Simulation summary

compound & symmetry & system & theory & remark & vacancy trapping energy of interstitial boron neglecting zero-point energy (positive when trapping is favorable) [eV] & E$_{b}$(B–vacancy) for interstitial B (positive = bound, incl. r²SCAN ZPE) [eV] \\
\hline
rhodium aluminide (RhAl) & Pm$\bar{3}$m, #221 & one B atom captured by the Rh monovacancy, B coordination: 8 Al + 6 Rh & RPBE on rescaled r2SCAN geometries & not checked against measurements & 1.17 & 1.25 \\